We ran transition-state theory on rev-vdW-DF2//r2SCAN+rVV10 on bis(acetylacetonato)dicarbonylruthenium adsorbed on a full inhibitor layer of bis(dimethylamino)dimethylsilane (bound by SiMe2(NMe2)2 + H* → SiC4H12N* + C2H7N; 2.1 per nm²) on amorphous SiO$_2$ with 4.1 OH per 100 Å² of surface (A = 1.45 nm², P = 10 Pa) (remark: not checked against measurements; one patch of a glass that a learned potential made; the slab has a lower form; with estimated vibrations) and found that its log₁₀ of the equilibrium fractional surface coverage of the undissociated molecule at 250 °C, reactions excluded is -8.6.